Calculated properties

At the the RPA on formation and cohesion (on r2SCAN's orbitals) level, defect chalcopyrite CdGa₂Se₄ shows an E_f (RPA) of -0.76 eV/atom and a RPA cohesive energy of 3.04 eV/atom. According to the RPA on formation and cohesion (on r2SCAN's orbitals), Ag2GaBS4 in I-4 has an E_f (RPA) of -0.50 eV/atom and a RPA cohesive energy of 3.59 eV/atom. According to the RPA on formation and cohesion (on r2SCAN's orbitals), C₂SiTi₃ MAX phase (remark: from hcp Ti) has an E_f (RPA) of -0.859 eV/atom. According to the RPA on formation and cohesion (on r2SCAN's orbitals), BaMg₂O₃ in Immm has an E_f (RPA) of -2.93 eV/atom and a RPA cohesive energy of 4.92 eV/atom. According to the RPA on formation and cohesion (on r2SCAN's orbitals), H₆SrV₂ in P6/mmm has an E_f (RPA) of -0.27 eV/atom. According to the RPA on formation and cohesion (on r2SCAN's orbitals), D019 Fe₃Sn in P6₃/mmc (remark: from white Sn) has an E_f (RPA) of 0.00 eV/atom. According to the RPA on formation and cohesion (on r2SCAN's orbitals), chalcopyrite As₂SiZn in I-42d (remark: from grey As) has an E_f (RPA) of -0.27 eV/atom. Measurements on As2SiZn (I-42d) find a formation enthalpy of -92.9 kJ/mol, or -0.241 eV/atom. According to the RPA on formation and cohesion (on r2SCAN's orbitals), quaternary Heusler CoFeGaMn in F-43m (remark: from α-Mn and ferromagnetic hcp Co) has an E_f (RPA) of -0.089 eV/atom. According to the RPA on formation and cohesion (on r2SCAN's orbitals), In₅La in Immm (remark: from fcc In) has an E_f (RPA) of -0.332 eV/atom. At the the RPA on formation and cohesion (on r2SCAN's orbitals) level, scheelite-type MoO₄Sr shows an E_f (RPA) of -2.65 eV/atom and a RPA cohesive energy of 5.60 eV/atom. In experiments on it, the formation enthalpy is -1561.1 kJ/mol (298 K). According to the RPA on formation and cohesion (on r2SCAN's orbitals), KIrF6 in R-3 has an E_f (RPA) of -1.90 eV/atom. According to the RPA on formation and cohesion (on r2SCAN's orbitals), BBeLiO₃ in P-1 has an E_f (RPA) of -2.75 eV/atom and a RPA cohesive energy of 5.68 eV/atom. According to the RPA on formation and cohesion (on r2SCAN's orbitals), Cu2BeSnS4 in I-42m (remark: from white Sn) has an E_f (RPA) of -0.66 eV/atom. According to the RPA on formation and cohesion (on r2SCAN's orbitals), ε-OTi (remark: from hcp Ti) has an E_f (RPA) of -2.71 eV/atom. Experimentally, OTi (α) has a formation enthalpy of -519 kJ/mol (298 K). At the the RPA on formation and cohesion (on r2SCAN's orbitals) level, As₃Be₂PSi₂ in C2 (remark: from grey As) shows an E_f (RPA) of -0.35 eV/atom. According to the RPA on formation and cohesion (on r2SCAN's orbitals), AlB₂InO₆ in R-3 (remark: from fcc In) has an E_f (RPA) of -2.68 eV/atom. According to the RPA on formation and cohesion (on r2SCAN's orbitals), CsLi₂Sb in Pmmn has an E_f (RPA) of -0.702 eV/atom. According to the RPA on formation and cohesion (on r2SCAN's orbitals), Cs₂P₂Si in Ibam has an E_f (RPA) of -0.62 eV/atom. According to the RPA on formation and cohesion (on r2SCAN's orbitals), BiInO₃ in Pna2₁ (remark: from fcc In) has an E_f (RPA) of -1.56 eV/atom. At the the RPA on formation and cohesion (on r2SCAN's orbitals) level, SrAg2Se2 in P-3m1 shows an E_f (RPA) of -1.02 eV/atom and a RPA cohesive energy of 3.37 eV/atom. At the the RPA on formation and cohesion (on r2SCAN's orbitals) level, LaIr2Ge2 in P4/nmm shows an E_f (RPA) of -0.796 eV/atom. At the the RPA on formation and cohesion (on r2SCAN's orbitals) level, CV₃ in Cmcm shows an E_f (RPA) of -0.36 eV/atom. According to the RPA on formation and cohesion (on r2SCAN's orbitals), hexagonal K₃Sb has an E_f (RPA) of -0.52 eV/atom. As measured, it has a formation enthalpy of -188 kJ/mol (hexagonal DO18, 298 K). At the the RPA on formation and cohesion (on r2SCAN's orbitals) level, NaBiO2 in C2/c shows an E_f (RPA) of -1.52 eV/atom and a RPA cohesive energy of 3.63 eV/atom.